{"formula": "SmInSn2", "sg": "P4/mmm, tetragonal", "xc": "DFT-r2SCAN", "energy of formation [eV per atom]": -0.5}
{"formula": "C2N2Cl4", "sg": "P-1", "xc": "r2SCAN+D4", "energy of formation [eV per atom]": 0.0}
{"formula": "RbPt4Pb", "sg": "Cmmm, orthorhombic", "xc": "DFT (LDA)", "energy of formation [eV per atom]": -0.1}
{"formula": "BaNi2P4", "sg": "I4/mmm, tetragonal", "xc": "r2SCAN+rVV10", "energy of formation [eV per atom]": -0.8}
{"formula": "NiAsP", "sg": "Cc", "xc": "DFT-r2SCAN", "energy of formation [eV per atom]": -0.3}
{"formula": "CaN2 (calcium diazenide)", "sg": "I4/mmm, tetragonal", "xc": "r2SCANh", "energy of formation [eV per atom]": -0.6}
{"formula": "CrWO3F", "sg": "C2", "xc": "r2SCAN+U", "energy of formation [eV per atom]": -2.3}
{"formula": "CH3SCl5", "sg": "P-1, triclinic", "xc": "r2SCAN+D4", "energy of formation [eV per atom]": -0.3}
{"formula": "CaMnSi2O6", "sg": "C2/c, monoclinic", "xc": "r2SCAN+U", "energy of formation [eV per atom]": -3.0, "expt.": "formation enthalpy = -2947.2 kJ/mol (clinopyroxene, 298 K)"}
{"formula": "LiCaAs", "sg": "P63/mmc, hexagonal", "xc": "r2SCAN+rVV10", "energy of formation [eV per atom]": -1.2}
{"formula": "CdClF", "sg": "Imma", "xc": "DFT-r2SCAN", "energy of formation [eV per atom]": -1.9}
{"formula": "Eu3TlC", "sg": "Pm-3m, cubic", "xc": "DFT-r2SCAN", "energy of formation [eV per atom]": -0.1}